Computed values

crystal	functional	remark	E_m of the substitutional S–Cu vacancy pair along [310] [eV]	S interstitial(cy) migration barrier along [310] [eV]	S interstitial(cy) migration barrier along [-130] [eV]
boundary diffusion of S along the Σ5 (001) TGB in face-centered cubic Cu	RPBE	the same calculation in r2SCAN missed its lab check; may depend on the cell's width	0.55	0.37	0.37